Computed values

Task: estimate the PBE0-D3(BJ)//ωB97X-D3(BJ) result for gaseous Mo(NtBu)(NMe2)2 (name: (tert-butylimido)bis(dimethylamido)molybdenum) (remark: a ground state's spin is unsure).
Answer: singlet–triplet splitting ΔEST (triplet minus singlet, no ZPE) -0.02 eV

Q: What does ωB97M-V//ωB97X-D3(BJ) give for gaseous BH(NH3) (name: amminehydridoboron) (remark: a ground state's spin is unsure)?
A: The singlet–triplet splitting ΔEST (triplet minus singlet, no ZPE) is 0.39 eV.

Task: estimate the r2SCAN-D4//ωB97X-D3(BJ) result for gaseous HfCp(NMe2)2⁻ (singlet, anion of: (cyclopentadienyl)bis(dimethylamido)hafnium) (remark: more diffuse functions might bind the anion more; the ion is at best metastable).
Answer: singlet–triplet splitting ΔEST (triplet minus singlet, no ZPE) 0.26 eV

Task: estimate the PBE0-D3(BJ)//ωB97X-D3(BJ) result for gaseous Rh(C2H4)2⁺ (singlet, cation of: bis(ethylene)rhodium) (remark: a ground state's spin is unsure).
Answer: singlet–triplet splitting ΔEST (triplet minus singlet, no ZPE) 0.09 eV

Task: estimate the r2SCAN-D4//ωB97X-D3(BJ) result for gaseous MoMe(CO)3⁺ (singlet, cation of: tricarbonyl(methyl)molybdenum).
Answer: singlet–triplet splitting ΔEST (triplet minus singlet, no ZPE) 0.42 eV

Task: estimate the r2SCAN-D4//ωB97X-D3(BJ) result for gaseous MoCp2Br⁻ (singlet, anion of: bromobis(cyclopentadienyl)molybdenum).
Answer: singlet–triplet splitting ΔEST (triplet minus singlet, no ZPE) 0.35 eV

Q: What does PBE0-D3(BJ)//ωB97X-D3(BJ) give for gaseous GaMe2(AsH3)⁻ (singlet, anion of: (arsine)dimethylgallium)?
A: The singlet–triplet splitting ΔEST (triplet minus singlet, no ZPE) is 0.60 eV.

Task: estimate the ωB97M-V//ωB97X-D3(BJ) result for gaseous Al(acac)2⁻ (singlet, anion of: bis(acetylacetonato)aluminium) (remark: a ground state's spin is unsure; spin-contaminated).
Answer: singlet–triplet splitting ΔEST (triplet minus singlet, no ZPE) 0.02 eV

Task: estimate the r2SCAN-D4//ωB97X-D3(BJ) result for gaseous ZrO(OH)⁻ (singlet, anion of: hydroxooxozirconium).
Answer: singlet–triplet splitting ΔEST (triplet minus singlet, no ZPE) 0.20 eV

Task: estimate the ωB97M-V//ωB97X-D3(BJ) result for gaseous TeOCl⁻ (singlet, anion of: chlorooxotellurium) (remark: a ground state's spin is unsure).
Answer: singlet–triplet splitting ΔEST (triplet minus singlet, no ZPE) 0.13 eV

Q: What does PBE0-D3(BJ)//ωB97X-D3(BJ) give for gaseous RuF2(CO)2 (name: dicarbonyldifluororuthenium) (remark: a ground state's spin is unsure)?
A: The singlet–triplet splitting ΔEST (triplet minus singlet, no ZPE) is 0.37 eV.

Task: estimate the ωB97M-V//ωB97X-D3(BJ) result for gaseous PbOF⁺ (singlet, cation of: fluorooxolead) (remark: a ground state's spin is unsure).
Answer: singlet–triplet splitting ΔEST (triplet minus singlet, no ZPE) 0.05 eV

Task: estimate the ωB97M-V//ωB97X-D3(BJ) result for gaseous SbCl2⁻ (singlet, anion of: antimony dichloride) (remark: a ground state's spin is unsure).
Answer: singlet–triplet splitting ΔEST (triplet minus singlet, no ZPE) 0.08 eV

Q: What does B2GP-PLYP-D3(BJ)//ωB97X-D3(BJ) give for gaseous Si(SiH3)2 (name: bis(silyl)silicon)?
A: The singlet–triplet splitting ΔEST (triplet minus singlet, no ZPE) is 0.38 eV.

Q: What does ωB97M-V//ωB97X-D3(BJ) give for gaseous Ir(OAc)2⁻ (singlet, anion of: bis(acetato)iridium)?
A: The singlet–triplet splitting ΔEST (triplet minus singlet, no ZPE) is 0.23 eV.

Q: What does PBE0-D3(BJ)//ωB97X-D3(BJ) give for gaseous Zr(MeCp)Me(OMe)⁻ (singlet, anion of: methoxo(methyl)(methylcyclopentadienyl)zirconium)?
A: The singlet–triplet splitting ΔEST (triplet minus singlet, no ZPE) is 0.02 eV.